| crystal | space group | case | functional | result |
|---|---|---|---|---|
| TlBi(PO4)2 | Pm | - | HSE06 hybrid DFT | calculated band gap 1.32 eV |
| Pd8AuBi | P4/m | (121) surface | PET-MAD, on a structure that it relaxed and DFT didn't | adsorption energy of atomic oxygen with the structure optimized and evaluated by a machine-learning potential 1.22 eV; ΔE_ads of OH (ML potential for both geometry optimisation and energy) 0.30 eV; oxygen adsorption energy minus OH adsorption energy, relaxed and evaluated with a machine-learning interatomic potential 0.92 eV |
| InAlS₃ | No. 12 | - | r2SCAN meta-GGA | volume per atom 21.7 Å³/atom |
| CuGaI₂ | No. 164 | - | HSE06+D3 | formation energy -0.24 eV atom⁻¹ |
| Pd₆As₂P | No. 12 | - | r2SCAN meta-GGA | magnetic moment 0.00 μB per atom |
| CdTaF₇ | No. 74 | - | HSE06 hybrid DFT | calculated Eg^dir 6.75 eV |
| tetragonal PbTiO₃ | - | - | HSE06 hybrid DFT | calculated band gap 2.93 eV |
| Na₄Pd₉Pb₃ | No. 221 | - | r²SCAN+rVV10 | magnetic moment 0.00 μB per atom |